First-principles data

We ran LDA on V substituting for Zr in ZrS3 [P21/m] (under +2% of biaxial strain in the (001) plane, 12.5% V) and found that its total spin moment m_s of the cell is 1 Bohr magnetons and its largest on-site spin moment is 1.319 Bohr magnetons.

When bismuth replacing sulfur in a sheet of In6TeSe3S2 (substituted fraction x = 1/6) is calculated with r2SCAN+D3(BJ) (remark: doubtful), the total spin moment m_s of the cell is 1 Bohr magnetons.